Q: What does RS-DDH+SOC give for Kr (#166) (at 8 GPa)?
A: The theoretical E_g^dir is 10.82 eV.
Experimentally, Kr (solid, Fm-3m) at ambient pressure has a band gap of 11.61 eV.